| Compound | Symmetry | System | Method | Remark | Result |
|---|---|---|---|---|---|
| wurtzite AlN | P63mc | Mn on Al's site, charge +1, spin 3/2, about Cs symmetry, nucleus: Mn with 4 N at 1.87 to 1.90 Å, part of the defect and with the most spin | hybrid DFT (HSE06) | transition-metal guests' couplings missed their lab check; the orbital term is left out, and may be large | lowest-magnitude ⁵⁵Mn principal HFCC A_ii -55.1 MHz; ⁵⁵Mn A-tensor principal component (middle by magnitude) -71.6 MHz; A(⁵⁵Mn) principal value of largest magnitude -140 MHz; core-polarisation part of the ⁵⁵Mn Fermi contact term -251 MHz |
| freestanding (101)-oriented HfO2 thin film 4 cation layers thick, cut from the ferroelectric orthorhombic Pca2_1 phase | - | P ∥ c, 3 H2O(ads) per face and 1 H⁺ transferred (+ face → − face) per 36 Å² cell | HSE06 on r2SCAN+rVV10 geometries | not checked against measurements; the bare film is only metastable; sensitive to the arrangement of H | change in ionization potential relative to the bare film (from the bulk VBM, averaged over both surfaces) -0.23 eV |